Simulation summary

According to PBEsol, MnSiAl$_2$ (space group I4/mmm) has an orbital magnetic moment μ$_L$ of the most magnetic species of 0.002 Bohr magnetons.
According to PBEsol, intermetallic VFeCoGa (space group F$\bar{4}$3m) has an orbital magnetic moment μ$_L$ of the most magnetic species of 0.006 Bohr magnetons.
According to LDA, intermetallic CoCu$_2$ (space group P$\bar{3}$m1) (-3% biaxial strain in the (0001) plane) has an orbital magnetic moment μ$_L$ of the most magnetic species of 0.059 Bohr magnetons.
According to PBEsol, Ti2Co3Al (space group P4/mmm) has an orbital magnetic moment μ$_L$ of the most magnetic species of 0.021 Bohr magnetons, a ν$_H$ of 0.312, a longitudinal sound velocity v$_l$ (polycrystalline) of 6.473 km/s, a shear sound speed (polycrystalline) of 3.383 km/s and a Θ$_D$ (elastic) of 488.5 K.
According to PBEsol, intermetallic FeSnAl (space group I4mm) has an orbital magnetic moment μ$_L$ of the most magnetic species of 0.043 Bohr magnetons.
According to LDA, manganese iron silicide (Mn$_2$FeSi) (space group I4/mmm) has an orbital magnetic moment μ$_L$ of the most magnetic species of 0.004 Bohr magnetons, a ν$_H$ of 0.287, a longitudinal sound velocity v$_l$ (polycrystalline) of 7.585 km/s, a shear sound speed (polycrystalline) of 4.146 km/s and a Θ$_D$ (elastic) of 632.6 K.
At the PBEsol level, scandium iron carbide (ScFeC$_2$) (space group Amm2) (-0.8% biaxial strain in the (001) plane) shows an orbital magnetic moment μ$_L$ of the most magnetic species of 0.022 Bohr magnetons, a strain energy of 1.215 meV per atom and a mean in-plane normal stress in the tension-positive convention of -2.324 GPa.
At the LDA level, alpha′-CoFe (+4.5% biaxial strain in the (110) plane, other dimensions held) shows an orbital magnetic moment μ$_L$ of the most magnetic species of 0.059 Bohr magnetons, a strain energy of 65.61 meV per atom and a mean in-plane normal stress in the tension-positive convention of 19.85 GPa.
At the r2SCAN level, intermetallic W$_2$CoPtNi$_2$ (space group P4mm) (remark: doubtful) shows an orbital magnetic moment μ$_L$ of the most magnetic species of 0.098 Bohr magnetons.
According to r2SCAN, intermetallic Mn$_3$Al$_2$Sn (space group Cmmm) (remark: doubtful) has an orbital magnetic moment μ$_L$ of the most magnetic species of 0.013 Bohr magnetons.
At the BEEF-vdW level, AlB2-type chromium diboride (-1.5% biaxial strain in the (0001) plane) shows an orbital magnetic moment μ$_L$ of the most magnetic species of -0.014 Bohr magnetons, a strain energy of 7.062 meV per atom and a mean in-plane normal stress in the tension-positive convention of -9.963 GPa.
According to LDA, Fe3GaCd2 (space group P4/mmm) (remark: doubtful: it relaxed to a cell whose proportions differ from the given one's by over 8%) has an orbital magnetic moment μ$_L$ of the most magnetic species of 0.076 Bohr magnetons, a ν$_H$ of 0.333, a longitudinal sound velocity v$_l$ (polycrystalline) of 4.938 km/s, a shear sound speed (polycrystalline) of 2.471 km/s and a Θ$_D$ (elastic) of 346.9 K.
At the PBEsol level, intermetallic MoRuCoAl (space group Pmmm) (on the lattice of TaRuCoAl) shows an orbital magnetic moment μ$_L$ of the most magnetic species of 0.064 Bohr magnetons.
At the PBEsol level, Fe3Al (space group Fm-3m) (-1% biaxial strain in the (111) plane) shows an orbital magnetic moment μ$_L$ of the most magnetic species of 0.051 Bohr magnetons, a strain energy of 3.416 meV per atom and a mean in-plane normal stress in the tension-positive convention of -4.487 GPa.
According to PBEsol, FePt4Zn (space group P4/mmm) has an orbital magnetic moment μ$_L$ of the most magnetic species of 0.060 Bohr magnetons, a ν$_H$ of 0.337, a longitudinal sound velocity v$_l$ (polycrystalline) of 4.494 km/s, a shear sound speed (polycrystalline) of 2.228 km/s and a Θ$_D$ (elastic) of 307.9 K.
According to PBEsol, intermetallic VAg$_3$ (space group I4/mmm) (remark: not the ground state) has an orbital magnetic moment μ$_L$ of the most magnetic species of -0.031 Bohr magnetons.
At the WC level, intermetallic TiMnRh$_2$ (space group P4/mmm) (on the lattice of ScMnRh2) shows an orbital magnetic moment μ$_L$ of the most magnetic species of 0.025 Bohr magnetons.
At the LDA level, MnRhCoGe (space group F-43m) (+1% uniaxial strain along [111]) shows an orbital magnetic moment μ$_L$ of the most magnetic species of 0.019 Bohr magnetons, a strain energy of 1.035 meV per atom and a σ$_{uniaxial}$ (tensile > 0) of 2.719 GPa.
At the PBEsol level, intermetallic MnAu$_2$Sn (space group Fm$\bar{3}$m) (+0.75% uniaxial strain along [111]) shows an orbital magnetic moment μ$_L$ of the most magnetic species of -0.007 Bohr magnetons, a strain energy of 0.204 meV per atom and a σ$_{uniaxial}$ (tensile > 0) of 0.551 GPa.
According to r2SCAN, intermetallic Mn$_3$Sn (space group P6$_3$/mmc) (at 6 GPa) (remark: doubtful) has an orbital magnetic moment μ$_L$ of the most magnetic species of 0.006 Bohr magnetons.
At the LDA level, intermetallic MnCo (space group Pm$\bar{3}$m) (+4.5% uniaxial strain along [001], other dimensions held) shows an orbital magnetic moment μ$_L$ of the most magnetic species of 0.030 Bohr magnetons, a strain energy of 21.43 meV per atom and a σ$_{uniaxial}$ (tensile > 0) of 14.00 GPa.
At the rev-vdW-DF2 level, manganese disulphide (space group P$\bar{3}$m1) (+1.2% biaxial strain in the (0001) plane) shows an orbital magnetic moment μ$_L$ of the most magnetic species of 0.002 Bohr magnetons, a strain energy of 1.461 meV per atom and a mean in-plane normal stress in the tension-positive convention of 1.456 GPa.
According to LDA, CrMn2Co (space group Fm-3m) (+2.4% biaxial strain in the (110) plane) (remark: doubtful) has an orbital magnetic moment μ$_L$ of the most magnetic species of 0.019 Bohr magnetons, a strain energy of 15.35 meV per atom and a mean in-plane normal stress in the tension-positive convention of 9.197 GPa.
At the r2SCAN level, Ir3Co (space group I4/mmm) (-2% uniaxial strain along [001]) (remark: doubtful) shows an orbital magnetic moment μ$_L$ of the most magnetic species of 0.037 Bohr magnetons, a strain energy of 6.524 meV per atom and a σ$_{uniaxial}$ (tensile > 0) of -7.714 GPa.
At the LDA level, CoPd2Zn (space group P4mm) (+1.5% biaxial strain in the (001) plane) shows an orbital magnetic moment μ$_L$ of the most magnetic species of 0.090 Bohr magnetons, a strain energy of 1.951 meV per atom and a mean in-plane normal stress in the tension-positive convention of 1.543 GPa.
At the PBEsol level, manganese iron rhodium germanide (MnFeRhGe) (space group F$\bar{4}$3m) (-1.6% biaxial strain in the (111) plane) shows an orbital magnetic moment μ$_L$ of the most magnetic species of 0.027 Bohr magnetons, a strain energy of 8.691 meV per atom and a mean in-plane normal stress in the tension-positive convention of -7.098 GPa.
According to LDA, Fe2PtB2 (space group P4/mbm) has an orbital magnetic moment μ$_L$ of the most magnetic species of 0.023 Bohr magnetons, a ν$_H$ of 0.369, a longitudinal sound velocity v$_l$ (polycrystalline) of 5.701 km/s, a shear sound speed (polycrystalline) of 2.595 km/s and a Θ$_D$ (elastic) of 414.8 K.
According to LDA, intermetallic VCo (space group Pm$\bar{3}$m) (-1.5% uniaxial strain along [111]) has an orbital magnetic moment μ$_L$ of the most magnetic species of 0.030 Bohr magnetons, a strain energy of 2.104 meV per atom and a σ$_{uniaxial}$ (tensile > 0) of -3.855 GPa.
At the PBEsol level, intermetallic PtCo$_3$ (space group Imm2) shows an orbital magnetic moment μ$_L$ of the most magnetic species of 0.072 Bohr magnetons, a polycrystalline shear modulus in the Voigt-Reuss-Hill approximation of 122.5 GPa, a VRH-averaged elastic modulus E of 315.4 GPa, a ν$_H$ of 0.288, a longitudinal sound velocity v$_l$ (polycrystalline) of 5.594 km/s and a shear sound speed (polycrystalline) of 3.055 km/s.
According to PBEsol, TiCo (space group Pm-3m) (-1.2% uniaxial strain along [111]) has an orbital magnetic moment μ$_L$ of the most magnetic species of 0.025 Bohr magnetons, a strain energy of 1.141 meV per atom and a σ$_{uniaxial}$ (tensile > 0) of -2.213 GPa.
At the WC level, Co3Ga (space group Pm-3m) (+2% biaxial strain in the (001) plane, other dimensions held) shows an orbital magnetic moment μ$_L$ of the most magnetic species of 0.104 Bohr magnetons.
At the r2SCAN level, magnesium manganese silicide (MgMnSi) (space group P4/nmm) (+2.4% uniaxial strain along [001]) (remark: doubtful) shows an orbital magnetic moment μ$_L$ of the most magnetic species of 0.020 Bohr magnetons, a strain energy of 4.229 meV per atom and a σ$_{uniaxial}$ (tensile > 0) of 3.461 GPa.